First-principles data

GGA-PBEsol predicts that the (001) surface of ramsdellite MnO2 (space group Pnma) (7.0 Å film) (remark: not the ground state) has a mean nearest-neighbour distance of 1.835 angstrom, a slab thickness d between the centres of the outermost atoms of 6.572 angstrom and a minimum atomic pair distance r_min of 1.767 angstrom.

LDA predicts that the (100) surface of LaPd2As2 (space group I4/mmm) (8.5 Å film) has a mean nearest-neighbour distance of 2.579 angstrom, a slab thickness d between the centres of the outermost atoms of 6.812 angstrom and a minimum atomic pair distance r_min of 2.437 angstrom.